When ZrGe (No. 63) (-1.5% (001) biaxial strain) is calculated with r2SCAN, the longest Zr bond length in the first coordination shell is 2.969 Å and the out-of-plane strain ε$_{⊥}$ for the (001) orientation is 1.355 %.
We ran r2SCAN on Li$_{2}$Ba$_{2}$ZrS$_{5}$ (No. 12) (+0.5% (001) biaxial strain) and found that its longest Zr bond length in the first coordination shell is 2.670 Å and its out-of-plane strain ε$_{⊥}$ for the (001) orientation is -0.470 %.
We ran r2SCAN on ZrTi$_{3}$N$_{2}$ (No. 74) (at p = 4 GPa) and found that its longest Zr bond length in the first coordination shell is 2.222 Å and its volumetric change is -1.882 %.